{"formula": "attack of aqueous HF2⁻, accompanied by NH4⁺, that breaks the Ge–Ge bond of the Ge cluster model Ge(GeH3)(OH)2-GeH3", "case": "3 further explicit waters, etchant at 1 mol/L, its parts already together, direct path with no adduct", "xc": "B3LYP-D4/C-PCM", "remark": "this method missed its lab check; ωB97M-V's barriers for Ge and SiGe are far above those from measured etch rates", "free energy rise between the two structures that determine the ωB97M-V barrier (25 °C) [kJ mol⁻¹]": 133.1}
{"formula": "H3O⁺-assisted cleavage of the Si–N bond of Si(NH2)3-NHSiH3 (a Si3N4 model cluster) by H3PO4 in water", "case": "3 further explicit waters, etchant at 1 mol/L, its parts already together, associative path", "xc": "B3LYP-D4/C-PCM", "remark": "this method missed its lab check; probably overstates the barrier, as another protonated group would leave first; ωB97M-V's Si-N barriers are far below those from measured etch rates", "free energy rise between the two structures that determine the ωB97M-V barrier (25 °C) [kJ mol⁻¹]": 38.2}
{"formula": "cleavage of the Si–N bond by HF in water for the Si(CH3)(NH2)2-NHSiH3 cluster model of SiCN", "case": "3 further explicit waters, etchant at 1 mol/L, associative path", "xc": "B3LYP-D4/C-PCM", "remark": "this method missed its lab check; probably overstates the barrier, as another protonated group would leave first; ωB97M-V's Si-N barriers are far below those from measured etch rates", "free energy rise between the two structures that determine the ωB97M-V barrier (25 °C) [kJ mol⁻¹]": 49.7}
{"formula": "Ge-H bond scission by H3PO4 in GeH(GeH3)2-H (a Ge model cluster) in water", "case": "3 further explicit waters, etchant at 1 mol/L, direct path with no adduct", "xc": "B3LYP-D4/C-PCM", "remark": "this method missed its lab check; ωB97M-V's barriers for Ge and SiGe are far above those from measured etch rates", "free energy rise between the two structures that determine the ωB97M-V barrier (25 °C) [kJ mol⁻¹]": 145.3}
{"formula": "aqueous cleavage of the Si-O bond of Si(CH=CH2)(OH)2-OSiH3 (a cluster model of a low-k film or a silane's monolayer) by HF", "case": "3 further explicit waters, etchant at 1 mol/L, associative path", "xc": "B3LYP-D4/C-PCM", "remark": "this method missed its lab check", "free energy rise between the two structures that determine the ωB97M-V barrier (25 °C) [kJ mol⁻¹]": 65.9}
{"formula": "aqueous cleavage of the Zr-O bond of Zr(OH)3-OSi(OH)3 (a cluster model of a silicate of Zr) by water", "case": "3 further explicit waters, in pure water, hydrolysis", "xc": "B3LYP-D4/C-PCM", "remark": "this method missed its lab check; the metal has fewer neighbors than in many solids, so may react far more easily than its film; the metal may hold too few waters; ωB97M-V's barriers on metals are below measured ones; forms with a further bridge, which can be much lower, were left out", "free energy rise between the two structures that determine the ωB97M-V barrier (25 °C) [kJ mol⁻¹]": 49.8}
{"formula": "the aqueous cleavage of the Si-N bond of Si(OH)3-NHSi(CH3)3 (a cluster model of SiCN) by HF2⁻", "case": "3 further explicit waters, etchant at 1 mol/L, associative path", "xc": "B3LYP-D4/C-PCM", "remark": "this method missed its lab check; ωB97M-V's Si-N barriers are far below those from measured etch rates", "free energy rise between the two structures that determine the ωB97M-V barrier (25 °C) [kJ mol⁻¹]": 48.9}
{"formula": "SiH2(GeH3)-GeH3 + H2SO5 reaction in water (Si–Ge bond oxidation, cluster model of SiGe)", "case": "3 further explicit waters, etchant at 1 mol/L, its parts already together, one-step oxidation", "xc": "B3LYP-D4/C-PCM", "remark": "this method missed its lab check; ωB97M-V's barriers for Ge and SiGe are far above those from measured etch rates", "free energy rise between the two structures that determine the ωB97M-V barrier (25 °C) [kJ mol⁻¹]": 113.0}